Simulation summary

H–Si(111) (one Si–H bond per surface Si), band of the torsion of CH3 bonded to C (mixed with the Hf-N stretch of N bonded to two C and Hf; torsion of CH3 bonded to N; one mode per cell) at the reacting site after the step Si-H* + Hf(NEtMe)4 → Si-Hf(NEtMe)3* + HNEtMe, supercell cross-section 1.2 nm² by r2SCAN+rVV10 (remark: not checked against measurements; this method's intensities are noisy on Si and Ge, and weak ones by twofold or more; the product may have lower forms) => IR intensity per cell from the dynamic dipole normal to the surface 0.2 km/mol
a-SiO2 (4.1 OH/nm²), band of the umbrella of CH3 bonded to N (3 modes per cell) at the reacting site after the step O-H* + Hf(NEtMe)4 → O-Hf(NEtMe)3* + HNEtMe, supercell cross-section 1.5 nm² by rev-vdW-DF2 (remark: not checked against measurements; one small patch, and a learned potential made the glass; the product may have lower forms) => IR intensity per cell from the dynamic dipole normal to the surface 1.9 km/mol